* excess Ru atom in non-crystalline La2O3, charge state q = -1, lowest-energy site per supercell, averaged over supercells: r2SCAN (remark: this method missed its lab check; a learned potential made the glass; charge or spin leaves the guest in some cells) nearest-neighbour distance from Ru 2.05 angstrom
* one Ru interstitial in phosphorus-doped silica glass with one P per eight Si, charge state q = -1, lowest-energy site per supercell, averaged over supercells: r2SCAN (remark: this method missed its lab check; the glass is a bond-switching model) nearest-neighbour distance from Ru 1.99 angstrom